Formula & Functional & Shortest Rh–Si bond length between adsorbate and surface [Å] & Minimum Rh(ads)-Rh(surf) bond distance [Å] & Longest intra-adsorbate Rh-C bond length [Å] & r(C–H) within the adsorbate [Å] & Internal C-C bond length of the adsorbate [Å] \\
\hline
Rh(C2H4) adsorbed on Si-terminated MnP-type RhSi(011) (axes b < a < c) & rev-vdW-DF2 & 2.26 & 2.71 & 2.17 & 1.09 & 1.40 \\